First-principles data

compound & case & functional & remark & total electron ionization cross section at 10 eV [Å²] & total electron ionization cross section at 12 eV [Å²] & total electron ionization cross section at 15 eV [Å²] & total electron ionization cross section at 20 eV [Å²] & total electron ionization cross section at 30 eV [Å²] & total electron ionization cross section at 50 eV [Å²] \\
\hline
gaseous HfCl2 & name: hafnium dichloride & binary-encounter-Bethe (BEB) theory on Hartree-Fock orbitals with an ωB97M-V threshold & not checked against measurements; Hartree-Fock's electronic state may differ from DFT's & 0.452 & 0.947 & 2.45 & 5.28 & 8.49 & 10.7 \\
gaseous GeH2Et2 & name: diethylgermane & binary-encounter-Bethe (BEB) theory on Hartree-Fock orbitals with an ωB97M-V threshold & not checked against measurements & 0.0143 & 0.401 & 1.86 & 5.38 & 10.5 & 14.5 \\
gaseous OsBr4 & name: osmium tetrabromide & binary-encounter-Bethe (BEB) theory on Hartree-Fock orbitals with an ωB97M-V threshold & not checked against measurements; Hartree-Fock's electronic state may differ from DFT's; a ground state's spin is unsure & 0.352 & 1.11 & 3.70 & 8.85 & 15.0 & 19.4 \\
gaseous SbMe2(SMe) & name: (methanethiolato)dimethylantimony & binary-encounter-Bethe (BEB) theory on Hartree-Fock orbitals with an ωB97M-V threshold & not checked against measurements & 0.603 & 1.75 & 3.80 & 7.87 & 13.2 & 17.0 \\
gaseous SiH(NsBu2) & name: (di-sec-butylamido)hydridosilicon & binary-encounter-Bethe (BEB) theory on Hartree-Fock orbitals with an ωB97M-V threshold & not checked against measurements & 0.639 & 1.50 & 3.71 & 9.47 & 18.1 & 25.1 \\
gaseous SiI(OMe) & name: iodo(methoxo)silicon & binary-encounter-Bethe (BEB) theory on Hartree-Fock orbitals with an ωB97M-V threshold & not checked against measurements & 0.250 & 1.44 & 3.33 & 6.20 & 9.86 & 12.3 \\
gaseous pyrimidine & - & binary-encounter-Bethe (BEB) theory on Hartree-Fock orbitals with an ωB97M-V threshold & not checked against measurements & 0.0111 & 0.381 & 1.38 & 3.38 & 6.80 & 9.99 \\
gaseous Hf(OMe)4(OH2) & name: aquatetramethoxohafnium & binary-encounter-Bethe (BEB) theory on Hartree-Fock orbitals with an ωB97M-V threshold & not checked against measurements; Hartree-Fock's electronic state may differ from DFT's & 0.0829 & 0.582 & 2.37 & 6.66 & 14.0 & 20.9 \\